Computed values

We ran PET-OMAD-S (machine-learned potential) on Ti₂PbC MAX phase ((0001)-plane biaxial strain: +1.5%, cell clamped out of plane) and found that its strain energy is 6.848 meV/atom and its mean in-plane stress σ∥ (positive = tensile) is 4.637 GPa. When MnFePtPd (Cmmm, #65) (biaxially strained by +1% in the (001) plane) is calculated with SevenNet-0 (machine-learned potential) (remark: doubtful: it relaxed to a cell whose proportions differ from the given one's by over 8%), the strain energy is 3.778 meV/atom and the mean in-plane stress σ∥ (positive = tensile) is 4.420 GPa. We ran PET-OMat-S (machine-learned potential) on CuPt-ordered Ga₀.₅Al₀.₅As (uniaxial strain ε = -1.5% along [11̄00]) and found that its strain energy is 1.683 meV/atom and its tension-positive uniaxial stress is -1.530 GPa. When NbTiV2Si4 (Pmmm) (+1% biaxial strain in the (010) plane) is calculated with DFT (PBEsol) (remark: doubtful), the strain energy is 2.776 meV/atom. When ordered Ta₀.₅Nb₀.₅As₀.₅P₀.₅ (Pc, #7) (biaxially strained by +0.8% in the (010) plane) is calculated with MACE-MPA-0 (machine-learned potential), the strain energy is 2.690 meV/atom and the mean in-plane stress σ∥ (positive = tensile) is 3.180 GPa. When inverse perovskite Ba3PbO (Pm-3m) (-2.4% biaxial strain in the (001) plane) is calculated with MACE-MPA-0 (machine-learned potential), the strain energy is 9.137 meV/atom and the mean in-plane stress σ∥ (positive = tensile) is -1.897 GPa. When ordered CsO₃I₀.₅Br₀.₅ (Cm, #8) (biaxially strained by -2% in the (001) plane) is calculated with revPBE+D3(BJ), the strain energy is 1.760 meV/atom and the mean in-plane stress σ∥ (positive = tensile) is -0.720 GPa. We ran PET-OMat-S (machine-learned potential) on Al₂B₃N₅ (Cm, #8) (biaxially strained by -1.5% in the (001) plane) and found that its strain energy is 6.520 meV/atom and its mean in-plane stress σ∥ (positive = tensile) is -8.008 GPa. We ran rigid-ion Morse (force field) on ordered Mg₀.₅Zn₀.₅O (R3̄m, #166) ((0001)-plane biaxial strain: +1.5%, cell clamped out of plane) and found that its strain energy is 5.385 meV/atom and its mean in-plane stress σ∥ (positive = tensile) is 5.982 GPa. When delta-AuSn (P63/mmc) (-2% uniaxial strain along [11-20]) is calculated with DFT (PBEsol) (remark: doubtful), the strain energy is 0.430 meV/atom. When MgCd4O5 (Cm) (+1% uniaxial strain along [010]) is calculated with DFT (PBEsol), the strain energy is 0.261 meV/atom and the tension-positive uniaxial stress is 0.548 GPa. When ferroelectric orthorhombic hafnium oxide (biaxially strained by +1% in the (001) plane) is calculated with PET-MAD-S 1.6 (machine-learned potential), the strain energy is 3.219 meV/atom and the mean in-plane stress σ∥ (positive = tensile) is 4.521 GPa. When Nb2O5 (Pmm2) (+1.6% biaxial strain in the (010) plane, other dimensions held) is calculated with PET-OMat-S (machine-learned potential), the strain energy is 9.728 meV/atom and the mean in-plane stress σ∥ (positive = tensile) is 7.080 GPa. We ran DFT (PBEsol) on B1 aluminum nitride (biaxially strained by -1% in the (001) plane) and found that its strain energy is 2.736 meV/atom and its mean in-plane stress σ∥ (positive = tensile) is -5.463 GPa. When ordered Rb₀.₅Li₀.₅TaO₃ (Amm2, #38) (biaxially strained by -1% in the (001) plane) is calculated with DFT (PBE), the strain energy is 2.960 meV/atom and the mean in-plane stress σ∥ (positive = tensile) is -3.426 GPa. We ran DFT (PBE) on hexagonal tungsten trioxide (P6/mmm, #191) (+4.5% [112̄0]/[11̄00] shear strain) and found that its strain energy is 13.83 meV/atom and its shear stress is 6.366 GPa.